Computed values

Sr₃Mn₂O₈ [R-3m] (using the Ba₃Mn₂O₈ cell parameters) was studied in PBEsol+U, where its largest local spin magnetic moment μ_spin equals 1.921 μ_B.